Q: What does r2SCAN meta-GGA give for Pb2ZrTiO6 (space group P4mm) (remark: doubtful)?
A: The conduction-band effective mass is 1.10 m0.

Task: estimate the DFT (PBEsol) result for orthorhombic GaAl₂N₃ (space group No. 21) (+3% equibiaxial strain in (100), other strain components zero).
Answer: conduction-band effective mass 0.24 m0

Task: estimate the r2SCAN meta-GGA result for Al7As3Sb4 (space group Cm).
Answer: conduction-band effective mass 0.36 m0

Q: What does r2SCAN+rVV10 give for hexagonal WMoTe₄ (space group No. 187) (remark: doubtful)?
A: The conduction-band effective mass is 0.48 m0.

Task: estimate the PBE+D3(BJ) result for tetragonal LiAlH₄ (space group No. 88) (+2% uniaxial deformation along [001], cell otherwise fixed).
Answer: conduction-band effective mass 0.51 m0

Task: estimate the rev-vdW-DF2 result for monoclinic Pb₆S₃SeTe₂ (space group No. 12) (remark: doubtful).
Answer: conduction-band effective mass 0.13 m0

Task: estimate the PBEsol+D3(BJ) result for trigonal GaAl₅P₃As₃ (space group No. 156) (-2% (0001) biaxial strain).
Answer: conduction-band effective mass 0.31 m0

Task: estimate the AM05 result for AlBN2 (space group P3m1).
Answer: conduction-band effective mass 0.49 m0

Q: What does r2SCAN+rVV10 give for NaAuC2N2 (space group R-3) (at 2.5 GPa)?
A: The conduction-band effective mass is 0.14 m0.

Q: What does r2SCAN meta-GGA give for Rb2CsScF6 (space group I4/m)?
A: The conduction-band effective mass is 0.52 m0.

Q: What does rev-vdW-DF2 give for monoclinic Sn₇GeO₈ (space group No. 8)?
A: The conduction-band effective mass is 0.35 m0.

Task: estimate the r2SCAN meta-GGA result for monoclinic Cd₃HgZn₂S₆ (space group No. 8) (uniaxial strain ∥ [100]: +1.2%).
Answer: conduction-band effective mass 0.15 m0

Q: What does DFT (PBEsol) give for rhombohedral AlFe₃O₆ (space group No. 146) (remark: doubtful)?
A: The conduction-band effective mass is 3.52 m0.

Q: What does r2SCAN meta-GGA give for trigonal W₃MoS₇Se (space group No. 156) (-1.5% uniaxial deformation along [11̄00], cell otherwise fixed) (remark: doubtful)?
A: The conduction-band effective mass is 0.55 m0.

Task: estimate the PBE+D3(BJ) result for monoclinic In₂AlPAs₂ (space group No. 8).
Answer: conduction-band effective mass 0.06 m0

Task: estimate the PBE+D3(BJ) result for trigonal GeS₂ (space group No. 154).
Answer: conduction-band effective mass 0.52 m0

Q: What does PBEsol+D3(BJ) give for trigonal In₅AlP₆ (space group No. 156)?
A: The conduction-band effective mass is 0.09 m0.

Task: estimate the GLLB-SC result for rhombohedral TlBiS₂ (space group No. 166).
Answer: conduction-band effective mass 0.22 m0

Q: What does PW91 give for wurtzite MgO (space group No. 186) (at a pressure of 4.5 GPa)?
A: The conduction-band effective mass is 0.36 m0.

Q: What does DFT (PBEsol) give for monoclinic WMo₃O₁₂ (space group No. 6) (uniaxial strain ∥ [100]: -2.4%)?
A: The conduction-band effective mass is 0.58 m0.

Task: estimate the DFT-LDA result for monoclinic GaAlAsP (space group No. 8) (uniaxial strain ∥ [100]: +1.5%) (remark: doubtful: the result may owe much to the strain of another method's geometry).
Answer: conduction-band effective mass 0.12 m0

Task: estimate the DFT (PBEsol) result for orthorhombic HfSnSi₂O₈ (space group No. 71).
Answer: conduction-band effective mass 0.34 m0

Task: estimate the DFT (PBE) result for orthorhombic TeSnO₄ (space group No. 65).
Answer: conduction-band effective mass 0.44 m0

Task: estimate the RPBE result for rhombohedral ZrSn₃S₈ (space group No. 166) (-3% uniaxial deformation along [0001], cell otherwise fixed).
Answer: conduction-band effective mass 0.17 m0